First-principles data

Crystal; Space group; System; Functional; Remark; Result
atomic N adsorbed on hydroxylated MgO(111), with 13.1 bridging OH per nm²; -; adsorbate loading of 1.09 per nm²; r2SCAN+rVV10; at best metastable, as a reacted form is lower in r2SCAN+rVV10; "E_def,surf 0.00 eV; ΔE_int of the deformed adsorbate and slab -0.11 eV; Ec^nl contribution to E_ads -0.06 eV; change in zero-point energy upon adsorption 0.01 eV"
polar orthorhombic (Pca21) Hf0.75Zr0.25O2 with Mg on 6.25% of the cation sites and compensating vacancies on 3.12% of the O sites; -; stress-free, one quasi-random Hf23Zr7Mg2O62 cell, single domain, axis 1 the long one and 3 along the polarization as counted from fluorite; LDA; not checked against measurements; "e33 -0.93 C m⁻²; e31 -0.41 C m⁻²; e32 -1.02 C m⁻²; e15 0.07 C m⁻²; e24 0.75 C m⁻²"
amorphous In-Ga-Zn oxide (In:Ga:Zn = 10:1:1); -; "O atom (neighbours Zn at 1.88 Å (which has 4 O), In at 2.08 Å (6 O), Zn at 2.11 Å (5 O), In at 2.40 Å (6 O); 2.57 Å from the defect) at interstitial H (charge -1; as H on metal; nearest metals Zn at 1.8 Å, In at 1.9 Å, In at 2.9 Å, In at 3.3 Å and In at 3.4 Å)"; LAK on r2SCAN geometries; "such values missed their lab check; a learned potential made the glass; the structure isn't a minimum in HSE06; usually not the lowest form at this charge"; "¹⁷O quadrupole coupling C_Q (eQV_zz/h) -1.60 MHz; quadrupolar asymmetry 0.45"
the reaction ZrCp2Cl2* → ZrCpCl2* + (Cp)* on Al-terminated D023-ZrAl3(110); -; -; r2SCAN+rVV10//rev-vdW-DF2; "the same calculation in rev-vdW-DF2 missed its lab check; DFT didn't follow the whole path"; "activation energy from the adsorbed reactant 1.30 eV; transition-state energy relative to the gas-phase reactant 0.26 eV"
GeSe2 glass; -; reaction Se-Se + CH3OH → Se-OCH3 + H-Se of one molecule with one Se-Se bond, at one 2.35 Å bond picked as typical, with the attacked Se bonded to 1 Se and 1 Ge, and the leaving Se to 1 Se and 1 Ge at an angle of 100° to the bond, at the transition state; r2SCAN+rVV10; "a learned potential made the glass; the highest of 2 saddles"; "net charge on the attacked Se by Bader partitioning 0.19 e; Bader charge of the leaving selenium 0.05 e; net Bader charge on the reacting molecule's O -1.04 e; net Bader charge on the transferring H 0.10 e"
hydroxylated α-cristobalite SiO2(101) (single silanols, 4.9 OH/nm²); -; "band of the rock of CH3 bonded to C (the highest in wavenumber of 5 such; 3 modes per cell) at the reacting site after the step O-H* + Hf(OiPr)4 → O-Hf(OiPr)3* + iPrOH, cell covering 1.6 square nanometres"; rev-vdW-DF2; "such values missed their lab check in r2SCAN+rVV10; the product may have lower forms"; harmonic vibrational frequency (intensity-weighted average) 1150 cm⁻¹
Si3H8* → SiH3SiH2* + SiH3* step on Si-terminated tetragonal-phase MoSi2(112) at a N(CH3)2 pre-coverage of 4.0 nm⁻²; -; 1.24 nm² of surface per periodic cell; harmonic transition-state theory on RPBE//rev-vdW-DF2; "an adsorbed state may be short-lived; only an estimate, as no saddle converged"; lg(k_rev/s⁻¹) at 300 °C, site-normalised, unit coverages -1.8
rhombohedral yttrium oxide fluoride; R-3m; point defect N_O; DD-RSH-CAM; this method missed its lab check on levels; "E_ZPL (electron capture, initial charge 0) 4.63 eV; dFC (electron capture, initial charge state 0) 1.38 eV; mean phonon energy ħω for electron capture at q = 0 50 meV; HR factor S, lower limit (e⁻ capture, charge state 0) 27.7; classical barrier for electron capture by multiphonon emission at a center of charge 0 1.91 eV; PL band maximum ħω_max for radiative capture of a CBM electron in charge state 0 3.25 eV"
7.5 O/nm² adsorbed on the initially bare 4H-SiC (11-20) surface; -; removal of one surface atom as CO2(g), simulation cell with a 1.07 nm² cross-section parallel to the surface; RPBE//r2SCAN+rVV10; "not checked against measurements; a rebuilt layer, which a real surface needn't reach; an upper bound"; lowest removal energy found among the sites, with any ligands supplied by the surface 3.43 eV
amorphous In-Ga-Zn-O (In:Ga:Zn = 3:1:1); -; "H atom (of a hydroxyl; nearest O at 0.974 and 1.88 Å; its O has In at 2.23 Å (which has 6 O), In at 2.24 Å (6 O), Zn at 2.34 Å (6 O)) at interstitial H (charge +1; as a hydroxyl; nearest metals In at 2.4 Å, Zn at 2.5 Å, Zn at 2.6 Å, In at 2.6 Å and In at 2.6 Å)"; r²SCAN; "such values missed their lab check, which had only other elements; a learned potential made the glass"; "²H QCC (C_Q) 0.268 MHz; quadrupolar asymmetry 0.03"
amorphous In-Ga-Zn-O (In:Ga:Zn = 3:1:2); -; "Zn atom (bonded to 5 O; 2.60 Å from the defect) at interstitial H (charge -1; as a hydroxyl; nearest metals In at 2.5 Å, In at 2.6 Å, Zn at 2.6 Å, Zn at 2.7 Å and Zn at 2.7 Å)"; HSE06 on r2SCAN geometries; "such values missed their lab check; a learned potential made the glass; metals trap two of the electrons, and in HSE06 such forms are almost never as stable as charge +1; includes a lasting rearrangement of the glass"; C_Q (e²qQ/h) of ⁶⁷Zn -12.8 MHz
h-BN; P63/mmc; O on N's site next to a vacancy of B, at the measured lattice, charge -1, spin 1/2, about C2v symmetry, nucleus: N with 3 B at 1.43 to 1.47 Å, 2.47 Å from the atom with the most spin, mean of 2 alike; r2SCAN on HSE06 geometries; -; "¹⁴N quadrupole coupling constant e²qQ/h -0.08 MHz; spin density integrated over the atom's Voronoi cell 0.021 electrons"
surface-hydroxylated m-HfO2(001) (7.6 OH_br/nm²); -; "surface O atom (bonded to H and 2 Hf; accepting an H bond from O; 0.2 Å below the adsorbate-free surface's top heavy atom) beside reacted HF (split into F (on Hf) and H (on O)), coverage = 0.95/nm2"; PBEsol ΔSCF on r2SCAN+rVV10 geometries; "its lab check passed, but had no case like this; other products may be lower"; "O 1s core-level binding energy (CLBE, from the surface's pre-adsorption vacuum level, aligned to one measured peak) 537.21 eV; O 1s core-level shift with respect to the substrate line 1.81 eV"
interstitially incorporated W in amorphous Ta3N5; -; net charge +6, mean of the cells; r2SCAN+rVV10 on r2SCAN geometries; "not checked against measurements; a learned potential made the glass; a saddle is unconfirmed; a lower path may be missing; the glass settles at the lowest site, which raises the barrier"; Em (10 Å, from lowest-energy site) 8.35 eV
cubic diamond (carbon); -; point defect Li_i, charge state +1; PBEsol (partly with r2SCAN force constants) + T-matrix; "not checked against measurements; from a small supercell, whose images affect the defect strongly"; lowest resonance frequency of phonon scattering from scattering phase shifts, sharp and broad resonances alike 26 THz
amorphous oxide of Ga and Zn in the atomic ratio 5:1; -; "O atom (bonded to 2 Ga and 1 Zn; 3.37 Å from the defect) at interstitial H (charge +1; as a hydroxyl; nearest metals Ga at 2.4 Å, Ga at 2.4 Å, Ga at 2.8 Å, Zn at 2.9 Å and Ga at 3.0 Å)"; r²SCAN; "such values missed their lab check; a learned potential made the glass"; "¹⁷O quadrupole coupling C_Q (eQV_zz/h) 5.16 MHz; quadrupolar asymmetry 0.44"